Within ωB97M-V//ωB97X-D3(BJ), the gas-phase dissociation HfF(NH3) → HfF + NH3 (remark: not checked against measurements) is found to have a ΔE$_{diss}$(0 K) of 0.85 eV.
electron-impact cracking of TiOCl gas to TiO⁺ + Cl + 2e⁻ was studied in ωB97M-V//ωB97X-D3(BJ) (remark: not checked against measurements), where its reaction threshold energy from thermochemistry at 0 K equals 11.47 eV.
The reaction CHO2* + H2O → HCOOH + OH* at a full inhibitor layer of HCOOH (bound by HCOOH → CHO2* + ½ H2; 7.6 per nm²) on bare Ru(0001) (1.57 nm² cell) was studied in r2SCAN+rVV10 (remark: this method missed its lab check on layers' densities and losses), where its activation barrier relative to the adsorbed state equals 1.90 eV and its apparent barrier (transition state vs. separated reactants) equals 0.80 eV.
An F atom (in F5Mo; bonded to Mo, and to Rh of the surface; F-Mo 1.94 Å, F-surface Rh 2.27 Å; one of 2 alike) of the adsorbed product of the step MoF6 → MoF5* + F* on clean Rh(111) (θ = 1.01 nm⁻²) was studied in PBEsol ΔSCF on r2SCAN+rVV10 geometries (remark: its lab check passed, but had no case like this; the product may have lower forms), where its fluorine 1s electron binding energy below the Fermi level after calibration against a single experimental peak equals 683.84 eV.
TiO$_{2}$ (anatase, 12 f.u.) with 2 of the Ti sites occupied by Bi and 1 of the O sites vacant (most stable configuration found, fully relaxed cell) was studied in r2SCAN+rVV10 (remark: this method missed its lab check; the rutile cell is partly reconstructed; the rutile cell can't hold a distortion that may lower it; the anatase cell is partly reconstructed; these methods wrongly put other TiO2 phases below rutile), where its relative energy (rutile = 0) equals -51.5 meV per formula unit.
C (Fd-3m) (in shear on (001) along [110], other stresses relaxed) was studied in r2SCAN (remark: past the first instability in r2SCAN), where its smallest carbon–carbon separation at maximum stress between atoms that were neighbours at zero strain equals 1.44 Å and its longest C–C bond length at peak stress (bonds as defined in the unstrained crystal) equals 1.78 Å.
A Zn atom (neighbours O at 1.99, 2.00, 2.07 and 2.16 Å; H at 1.87 Å; nearest metal Zn at 2.99 Å; 1.87 Å from the defect) at an O vacancy holding two H (charge +1; as two H on metals; the missing O was bonded to 2 In and 2 Zn; nearest metals Zn at 2.0 Å, In at 2.0 Å, Zn at 2.2 Å, In at 2.9 Å and Ga at 3.0 Å) in amorphous In-Ga-Zn-O (In:Ga:Zn = 1:1:4) was studied in r2SCAN (remark: a learned potential made the glass; the structure isn't a minimum in HSE06; the isotropic part lacks core polarization; this form is never the stable one in HSE06), where its a$_{iso}$(⁶⁷Zn) equals -16.7 MHz, its principal ⁶⁷Zn hyperfine coupling constant of smallest magnitude equals -5.6 MHz, its ⁶⁷Zn HFC tensor principal value of intermediate magnitude equals -18.8 MHz and its largest-magnitude principal component of the zinc-67 hyperfine interaction equals -25.7 MHz.
F$_{\mathrm{O}}$–C$_{\mathrm{Si}}$ in low quartz (silicon(IV) oxide) (most stable geometry for each charge state) was studied in HSE06 (remark: the supercell may bias an open shell's anisotropy; not checked against measurements), where its P$_{min}$ (q = 0), lowest principal value of the elastic dipole tensor P$_{ij}$ (P > 0 for expansion) equals -5.9 eV, its middle principal value of the elastic dipole tensor P$_{ij}$ at q = 0 (positive = expands the crystal) equals -4.5 eV and its highest principal component of the elastic dipole tensor, P$_{max}$ (charge state 0, positive for expansion of the host) equals 8.1 eV.
The reaction GeH4(g) → GeH3* + H* (dissociative adsorption) at the two atoms of one dimer (bare Si and bare Si) on clean Si(001)-(2×1) with a single substitutional Sb in the top layer, at the nearest equivalent site not directly bonded to the reaction site (in-plane supercell area 2.36 nm²) was studied in RPBE//r2SCAN+rVV10 (remark: r2SCAN+rVV10 missed its lab check on barriers), where its E$_{a}$ from the adsorbed state equals 0.35 eV, its apparent activation energy (TS relative to the separated reactants) equals 0.36 eV and its reverse reaction barrier equals 2.21 eV.
Within DD-RSH-CAM, the point defect Ir$_{\mathrm{Zr}}$ in ZrSiO$_{4}$ (zirconium(IV) silicate) (No. 141) is found to have an emission FWHM at room temperature for electron capture in charge state 0 of 0.71 eV.
Au on Hf's site in HfZrO4 (Pc) (polar orthorhombic phase, Hf and Zr in alternate (001) planes, charge -1) was studied in r2SCAN (remark: such values missed their lab check), where its initial-state O 1s core-level binding-energy shift relative to the perfect crystal (single atom 2.0 Å from the defect center, lower value of the 2 inequivalent sites at that distance) equals 0.55 eV, its initial-state O 1s core-level binding energy shift relative to the pristine crystal for an atom 2.0 Å from the defect center (higher value of 2 inequivalent site types at that distance) equals 0.75 eV, its initial-state O 1s core-level binding-energy shift relative to the perfect crystal (single atom 2.1 Å from the defect center, lower value of the 2 inequivalent sites at that distance) equals 0.39 eV, its initial-state O 1s core-level binding energy shift relative to the pristine crystal for an atom 2.1 Å from the defect center (higher value of 2 inequivalent site types at that distance) equals 0.62 eV, its O 1s E$_{B}$(defective) − E$_{B}$(pristine) in the initial-state picture for an atom 2.6 Å from the defect centre equals -0.44 eV and its O 1s E$_{B}$(defective) − E$_{B}$(pristine) in the initial-state picture for an atom 2.7 Å from the defect centre equals -0.73 eV.
Within r2SCAN, t-phase ZrO$_{2}$ (space group P42/nmc) with 6.25 cation% Y and 6.25 cation% Nb (coherent with the (001) plane of the polar phase at 0% biaxial strain, in its own most stable orientation, one SQS supercell (Zr$_{28}$Y$_{2}$Nb$_{2}$O$_{64}$)) (remark: the same calculation in r2SCAN+rVV10 missed its lab check) is found to have an orientationally averaged static dielectric constant, clamped cell of 52.2, a clamped out-of-plane static dielectric constant with the c axis lying in the film plane of 71.9, a lowest principal low-frequency permittivity at constant strain, electronic plus ionic of 19.0, an intermediate principal static dielectric constant at constant strain of 65.6 and a maximum principal value of the clamped static dielectric tensor (constant strain) of 72.1.